bare a-Al₂O₃, surface Al atom (bonded to 5 O; 3.0 Å below the adsorbate-free surface's top heavy atom) beside reacted InMe3 (split into C2H6In (on O) and CH3 (on Al)), surface coverage 0.90 nm⁻²
functional: PBEsol ΔSCF on r²SCAN+rVV10 geometries
remark: its lab check passed, but had no case like this; one small patch, and a learned potential made the glass; its calibration, in a metal, may not carry over; other products may be lower
EB(Al 2p3/2) (adsorbate-free surface E_vac = 0, calibrated to one experimental line): 79.78 eV